Simulation summary

Q: What does DFT (PBEsol) give for Re3WO12 [Pmm2]?
A: The theoretical E_gap is 0.0 eV.

Q: What does DFT (PBE) give for SnCuIn2 [P4/mmm]?
A: The theoretical E_gap is 0.0 eV.